DFT results

Formula	Theory	Remark	Reaction energy (each species adsorbed separately) [eV]
CHCCCH* → CHCCC* + H* on Mo(321)	RPBE//rev-vdW-DF2	not checked against measurements	-0.17
CH3C(CH)CHC(CH2)CH3* → CH3C(C)CHC(CH2)CH3* + H* on Ru(0001)	RPBE//rev-vdW-DF2	not checked against measurements	-0.41